LDA run on Sr4Al3GaSi4H4 (P3m1) (remark: doubtful: it includes the strain energy of another functional's geometry) finished: alloy formation enthalpy from the P3m1 parent compounds SrAlSiH and SrGaSiH = 1.363 meV per atom
LDA run on Sr4AlGa3Si4H4 (P3m1, #156) (remark: doubtful: it includes the strain energy of another functional's geometry) finished: alloy formation enthalpy from the P3m1 parent compounds SrAlSiH and SrGaSiH = 1.483 meV per atom